At the HISS level, F on O's site in amorphous InGaZnO4 (at an O site originally bonded to Ga at 1.86 Å, Zn at 1.97 Å, In at 2.21 Å) (remark: a learned potential made the glass; not checked against measurements; one site in one model) shows a reaction energy of filling the O vacancy (negative if favourable) (from ½F2, charge 0 when empty and +1 when filled, Fermi level at the conduction band minimum) of -4.61 eV and a reaction energy of filling the O vacancy (negative if favourable) (from ½F2, charge +2 when empty and +1 when filled, Fermi level at the conduction band minimum) of -5.36 eV.

At the DD-PBE0 level, substitutional F on the O site in amorphous In-Zn-O (In:Zn = 2:1) (O site, first-shell In at 2.05, 2.10, 2.20 and 2.34 Å in the undefected cell) (remark: a learned potential made the glass; not checked against measurements; one site in one model) shows a reaction energy of filling the O vacancy (negative if favourable) (from ½F2, charge 0 when empty and +1 when filled, Fermi level at the conduction band minimum) of -4.86 eV and a reaction energy of filling the O vacancy (negative if favourable) (from ½F2, charge +2 when empty and +1 when filled, Fermi level at the conduction band minimum) of -3.73 eV.